Calculated properties

PBE+SOC run on KBr (space group Fm-3m), on the lattice of RbBr finished: hole mass (harmonic mean over directions) = 1.498 m_e